{"formula": "ordered MgGe0.5Si0.5P2", "sg": "I-4, No. 82", "case": "on the lattice of Mg2SnSiP4", "xc": "PBEsol", "min. optical phonon freq. at Γ (imag. as negative) [cm-1]": 116.8}
{"formula": "LaYCN2O2", "sg": "P3m1, No. 156", "xc": "r²SCAN", "remark": "doubtful", "CBM effective mass [m₀]": 1.52}
{"formula": "HfPt2Ni", "sg": "I4/mmm, No. 139", "xc": "r²SCAN", "average volume per atom [Å³ per atom]": 15.1}
{"formula": "Cu5AgSi", "sg": "P4/mmm, No. 123", "xc": "r²SCAN+SOC", "DOS within ~0.2 eV of EF [states/eV per atom]": 0.303}
{"formula": "Si2CSn", "sg": "Fmm2, No. 42", "case": "+3% biaxial strain in the (010) plane, other dimensions held", "xc": "BEEF-vdW", "calculated Eg [eV]": 0.00}
{"formula": "LaSc4", "sg": "I4/mmm", "case": "-1.2% uniaxial strain along [001]", "xc": "SevenNet-l3i5 (machine-learned potential)", "min. optical phonon freq. at Γ (imag. as negative) [cm-1]": 63.03}
{"formula": "BSeF", "sg": "R3m", "xc": "mTASK", "CBM effective mass [m₀]": 0.34}
{"formula": "MgCd2Sn2Te5", "sg": "I-4m2", "xc": "PET-MAD-S 1.6 (machine-learned potential)", "min. optical phonon freq. at Γ (imag. as negative) [cm-1]": -36.22}
{"formula": "PbCd3Se2Te2", "sg": "Cm, No. 8", "xc": "r²SCAN", "isotropic shear modulus μ (Hill approximation) [GPa]": 24.77, "polycrystalline Young's modulus (Hill) [GPa]": 64.70, "Poisson's ratio (Voigt–Reuss–Hill average)": 0.306, "speed of sound (longitudinal, polycrystalline) [km s⁻¹]": 3.469, "transverse sound velocity vt of the polycrystalline aggregate [km s⁻¹]": 1.834, "Debye temperature from elastic wave velocities [K]": 203.5}
{"formula": "TaPd", "sg": "P4/mmm, No. 123", "xc": "AM05", "DOS within ~0.2 eV of EF [states/eV per atom]": 0.743, "mean carrier speed at the Fermi energy [10⁵ m/s]": 5.431}
{"formula": "NbGeAs", "sg": "I4mm", "xc": "optB88-vdW", "heat of formation [eV atom⁻¹]": -0.25}
{"formula": "Mg2GeSe4", "sg": "I-42m", "xc": "MS-PBEl", "CBM effective mass [m₀]": 0.81}
{"formula": "Cd2MgS2Te", "sg": "P3m1", "xc": "PBEsol+D3", "C33 [GPa]": 82.40, "C44 [GPa]": 10.31, "Poisson's ratio (Voigt–Reuss–Hill average)": 0.383, "speed of sound (longitudinal, polycrystalline) [km s⁻¹]": 3.980, "transverse sound velocity vt of the polycrystalline aggregate [km s⁻¹]": 1.732, "Debye temperature from elastic wave velocities [K]": 194.6}
{"formula": "Cs2SrCdBr6", "sg": "Fm-3m, No. 225", "xc": "PBEsol", "heat of formation [eV atom⁻¹]": -1.75}
{"formula": "TiWCu", "sg": "P4/nmm, No. 129", "xc": "r²SCAN", "(ρλ)_c [10⁻¹⁶ Ω m²]": 18.71}
{"formula": "rock-salt ThN", "sg": "Fm-3m", "xc": "r²SCAN", "remark": "without LO-TO splitting", "ω_max(Γ) [cm-1]": 359}
{"formula": "Ti3Pt", "sg": "Pm-3n", "case": "+2% biaxial strain in the (111) plane", "xc": "LDA", "DOS within ~0.2 eV of EF [states/eV per atom]": 1.187, "ΔE vs. the undeformed cell [meV/atom]": 7.891, "mean in-plane normal stress in the tension-positive convention [GPa]": 4.373}
{"formula": "Sr2CuIn3", "sg": "Cm, No. 8", "case": "on the lattice of Sr2AuIn3", "xc": "HSE06", "DOS within ~0.2 eV of EF [states/eV per atom]": 0.415}
{"formula": "MgCd2O3", "sg": "P-3m1, No. 164", "case": "-0.75% biaxial strain in the (0001) plane", "xc": "GLLB-SC", "calculated Eg [eV]": 2.08}
{"formula": "HgPbS2", "sg": "P-4m2, No. 115", "case": "at 1 GPa", "xc": "N12", "average volume per atom [Å³ per atom]": 29.5}
{"formula": "CaHfN2", "sg": "P4/nmm, No. 129", "xc": "DSH", "calculated lowest direct band-gap energy E_dir [eV]": 3.201}
{"formula": "TaMoIr2", "sg": "I-4m2, No. 119", "xc": "HSE12s", "average volume per atom [Å³ per atom]": 15.1}
{"formula": "B5P3AsSb", "sg": "R3m, No. 160", "case": "+5.4% shear strain between [1-100] and [0001]", "xc": "PET-OMat-S (machine-learned potential)", "remark": "without LO-TO splitting", "ω_max(Γ) [cm-1]": 781}
{"formula": "ordered Rb2NaP0.5As0.5", "sg": "P-6m2, No. 187", "xc": "PET-MAD-S 1.6 (machine-learned potential)", "isotropic shear modulus μ (Hill approximation) [GPa]": 9.91, "polycrystalline Young's modulus (Hill) [GPa]": 24.33, "C11 [GPa]": 31.84, "C12 [GPa]": 10.29, "C13 [GPa]": 8.73, "C33 [GPa]": 19.04}